{"compound": "O vacancy near the interface of orthorhombic Hf0.5Zr0.5O2(100) on amorphous SiO2", "system": "interface 2, 5.7 Å deep in orthorhombic Hf0.5Zr0.5O2, 2 bonds to Hf and 1 to Zr", "method": "HSE06", "remark": "one site in one model; a metastable level; this method missed its lab check; includes rebonding", "vertical level above valence band of orthorhombic Hf0.5Zr0.5O2 (charge 0 to -1) [eV]": 5.80, "E(q = -1, geometry of q = 0) − E(q = -1, relaxed geometry) [eV]": 0.74, "vertical level above valence band of orthorhombic Hf0.5Zr0.5O2 (charge -1 to 0) [eV]": 4.01, "E(q = 0, geometry of q = -1) − E(q = 0, relaxed geometry) [eV]": 1.05, "1D configuration coordinate offset ΔQ, charge states 0/-1 [amu^½ Å]": 4.8}